Simulation summary

At the HSE06 on r2SCAN geometries level, a Zn atom (bonded to 5 O at 1.90 to 2.18 Å) in a-InGaZnO4 (low density, 5.53 g/cc) (defect-free, quenched sample 6) (remark: such values missed their lab check; a learned potential made the glass) shows a ⁶⁷Zn quadrupole coupling constant (C_Q) of -11.0 MHz.